- V5S4 in I4/m: PBEsol+DMFT at 600 K with a fixed double counting, paramagnetic paramagnet's gap by DMFT 0.0 eV, mass enhancement by DMFT 1.3, electronic heat capacity coefficient γ by DMFT, per formula unit 18.8 mJ/(mol K²), largest instantaneous local moment along one axis by DMFT 1.86 μB, paramagnet's largest lasting local moment along one axis by DMFT 0.2 μB